With PW91, we obtain for the (110) face of bcc Fe (d_slab = 10.0 Å) an electronic density of states near the Fermi level (within about 0.2 eV) of 1.183 states/eV per atom, a spin polarization near E_F of 17.21 % and a max. atomic spin moment m_s of 2.461 μB.

With RPBE, we obtain for the (112̄0) face of RhPt in R3̄m, #166 (d_slab = 5.5 Å) an electronic density of states near the Fermi level (within about 0.2 eV) of 1.987 states/eV per atom.

With LDA (VWN), we obtain for ZrSnSe₄ in P2/m, #10 an electronic density of states near the Fermi level (within about 0.2 eV) of 0.265 states/eV per atom.

With WC, we obtain for the (111) surface of L12 Ni3Fe in Pm-3m (8.2 Å film) an electronic density of states near the Fermi level (within about 0.2 eV) of 0.856 states/eV per atom, a spin polarization near E_F of -67.54 % and a max. atomic spin moment m_s of 2.948 μB.

With GGA-PBEsol, we obtain for the (001) face of MnP-type WP (d_slab = 12.5 Å) an electronic density of states near the Fermi level (within about 0.2 eV) of 0.506 states/eV per atom.

Calculations on a two-dimensional crystal of Zr₂WTiSe₈ in P2/m, #10 (1-layer slab) with rev-vdW-DF2 yield an electronic density of states near the Fermi level (within about 0.2 eV) of 0.553 states/eV per atom.

With WC, we obtain for the (111) surface of Ni in Fm-3m (10.0 Å film) an electronic density of states near the Fermi level (within about 0.2 eV) of 1.694 states/eV per atom, a spin polarization near E_F of -80.10 % and a max. atomic spin moment m_s of 0.713 μB.

With r2SCAN+rVV10, we obtain for the (112̄0) face of TiWC₂ in R3̄m, #166 (d_slab = 7.6 Å) an electronic density of states near the Fermi level (within about 0.2 eV) of 0.460 states/eV per atom.

With SCAN, we obtain for a slab model of the (0001) surface of Tl (~14 Å thick, outermost Tl replaced by In) an electronic density of states near the Fermi level (within about 0.2 eV) of 0.519 states/eV per atom.

With LDA, we obtain for a sheet of TaNbSe2Te2 in Cm (2 layers) an electronic density of states near the Fermi level (within about 0.2 eV) of 0.845 states/eV per atom.

With GGA-PBE, we obtain for a slab model of the (112̄0) surface of CaSi₂ (~8 Å thick, outermost Ca replaced by Cd) (remark: doubtful) an electronic density of states near the Fermi level (within about 0.2 eV) of 0.250 states/eV per atom.

Calculations on the (001) surface of CoNiAl2 in P21 (18.3 Å film) with r²SCAN yield an electronic density of states near the Fermi level (within about 0.2 eV) of 0.661 states/eV per atom.

Calculations on a slab model of the (010) surface of PtZnGa₈ (roughly 12 angstroms thick, using the ordered phase's crystallographic axes, outermost gallium atoms replaced by aluminum) with GGA-PBE yield an electronic density of states near the Fermi level (within about 0.2 eV) of 0.389 states/eV per atom.

Calculations on the (112̄0) face of NbVN₂ in P3m1, #156 (d_slab = 7.7 Å) with WC yield an electronic density of states near the Fermi level (within about 0.2 eV) of 0.583 states/eV per atom.

Calculations on PtPdSi₂ in Pmn2₁, #31 with GGA-PBE yield an electronic density of states near the Fermi level (within about 0.2 eV) of 0.244 states/eV per atom.

Calculations on the (112̄0) face of TiCuAl₃ in P3m1, #156 (d_slab = 8.3 Å) with GGA-PBEsol yield an electronic density of states near the Fermi level (within about 0.2 eV) of 0.774 states/eV per atom.